First-principles data

Calculations on Ga2 In2 Sr1 [Imm2, #44] (biaxially strained by -1.6% in the (010) plane) with r2SCAN+D3(BJ) yield an average DOS within approximately ±0.2 eV of the Fermi level of 0.279 states/eV per atom. Calculations on Mo1 O6 W1 [P4/mmm, #123] with vdW-DF-cx yield an average DOS within approximately ±0.2 eV of the Fermi level of 0.111 states/eV per atom. When unstrained N1 Ti1 (cubic, Fm-3m) is measured, the shear modulus is 192 GPa and the Young's modulus is 370 GPa. Calculations on N1 Ti1 [Fm-3m, #225] (cell parameters taken from HfN) with PBE yield an average DOS within approximately ±0.2 eV of the Fermi level of 0.574 states/eV per atom, a mean Fermi speed of 5.546 10⁵ m/s, an isotropic shear modulus μ (Hill approximation) of 95.58 GPa, a modulus of elasticity (Hill average) of 220.6 GPa, a c11 of 187.8 GPa and a c12 of 65.48 GPa. Calculations on Ge1 Si1 Ta2 [Pmmm, #47] with PBE+SOC yield an average DOS within approximately ±0.2 eV of the Fermi level of 0.437 states/eV per atom and a mean Fermi speed of 7.394 10⁵ m/s. Calculations on a freestanding sheet of Hf1 Se2 Sn1 Te2 (ε_biax = +1% in plane) with MS2 yield an average DOS within approximately ±0.2 eV of the Fermi level of 0.245 states/eV per atom. In the lab, unstrained CoFe (Pm-3m) shows an ordered moment of 2.9 μB (for Fe, ordered alloy, neutron diffraction and magnetometer). With PBEsol, we obtain for B2 CoFe (ε = -3% along [110], all other strain components zero) an average DOS within approximately ±0.2 eV of the Fermi level of 0.749 states/eV per atom, a mean Fermi speed of 3.372 10⁵ m/s, a DOS spin polarization near EF of -63.71 %, a maximum site-projected spin moment of 2.662 Bohr magnetons, an E_strained − E_unstrained of 14.37 meV atom⁻¹ and a uniaxial tensile stress (negative in compression) of -12.71 GPa. With LDA, we obtain for C1 Se2 Ti2 [I4/mmm, #139] (pressure: 6 GPa) (remark: doubtful) an average DOS within approximately ±0.2 eV of the Fermi level of 0.411 states/eV per atom. With revPBE, we obtain for GaTiO3 [Pm-3m] an average DOS within approximately ±0.2 eV of the Fermi level of 0.361 states/eV per atom. Calculations on Ag1 W1 [Pm-3m, #221] with WC yield an average DOS within approximately ±0.2 eV of the Fermi level of 1.219 states/eV per atom and a mean Fermi speed of 3.899 10⁵ m/s. With PBEsol, we obtain for Co3NiCu3Zn [P-6m2] (at 2 GPa) an average DOS within approximately ±0.2 eV of the Fermi level of 0.805 states/eV per atom, a DOS spin polarization near EF of -52.51 % and a maximum site-projected spin moment of 1.518 Bohr magnetons. With optB86b-vdW, we obtain for Pd1 Si4 Ti1 Zr2 [Pm, #6] (+3% uniaxial deformation along [001]) an average DOS within approximately ±0.2 eV of the Fermi level of 0.419 states/eV per atom. With PBEsol, we obtain for C1 N3 Zr4 [Cmmm, #65] an average DOS within approximately ±0.2 eV of the Fermi level of 0.289 states/eV per atom.